DFT results

formula & space group & theory & remark & conduction-band effective mass [m₀] \\
\hline
Al2 Ga1 In2 Sb5 & #160 & HISS & - & 0.08 \\
Al2 Ga1 In1 Sb4 & #156 & DFT-r2SCAN & doubtful: the gap is so narrow that the bands may be inverted & 0.06 \\
K1 Nb3 O10 Sr2 & #123 & AM05 & - & 0.40 \\
P4 Ru1 Sn4 & #1 & DFT-r2SCAN & - & 0.25 \\